## boron monosulfide (P-3m1)
r²SCAN+D3(BJ) results
volume per atom: 13.8 Å^3/atom

## Al3B5Sb5As3 (P3m1)
r²SCAN results
D(E) averaged from about 0.4 eV below to about 0.4 eV above EF: 0.125 states/eV per atom

## palladium sulfide (Pd3S) (Cmcm), (010) biaxial strain, ε = +1%
MACE-MPA-0 (machine-learned potential) results
volume per atom: 16.2 Å^3/atom

## BaFeGeO6 (P312)
rSCAN results
remark: doubtful: it includes the strain energy of another functional's geometry
E_f: -1.75 eV/atom